Calculated properties

Task: estimate the DFT-PBEsol result for Al2Ga2P2NSb in Pmm2.
Answer: energy of formation -0.33 eV per atom

Q: What does vdW-DF give for ordered YTlS0.5Se1.5 in P3m1 (remark: doubtful: it includes the strain energy of another functional's geometry)?
A: The energy of formation is -1.58 eV per atom.

Q: What does DFT (r2SCAN) give for CaCuIn5 in P4/mmm?
A: The energy of formation is -0.25 eV per atom.

Task: estimate the DFT (LDA) result for InB3N4 in Cm (remark: doubtful: it includes the strain energy of another functional's geometry).
Answer: energy of formation -1.06 eV per atom

Q: What does hybrid DFT (HSE06) give for TiPdNiAu in I-4m2?
A: The energy of formation is -0.48 eV per atom.

Q: What does mBEEF give for Au4Zn2Al in I4/mmm (remark: doubtful: it includes the strain energy of another functional's geometry)?
A: The energy of formation is -0.33 eV per atom.

Q: What does RPA@r²SCAN give for BaNi3 in R-3m (remark: doubtful: it includes the strain energy of another functional's geometry)?
A: The energy of formation is 0.06 eV per atom.

Q: What does DFT-PBEsol give for BAl2InN3P in Amm2?
A: The energy of formation is -0.67 eV per atom.